Simulation summary

With rev-vdW-DF2, we obtain for the reaction Ru(EtCp)(dmpd)* → Ru(EtCp)* + dmpd* on Ru(10-15) (dmpd: 2,4-dimethylpentadienyl) (remark: the barrier may be far too high, as the path may not begin at the reactant's lowest pose) a r(Ru···C) of the scissile bond in the transition structure of 2.51 Å, an abs(ν_imag) at the TS, rigid slab of 28 cm^-1, a net QTAIM charge on the adsorbate in the transition state of -0.29 e and an E_ZPE(TS) − E_ZPE(IS) of -0.02 eV.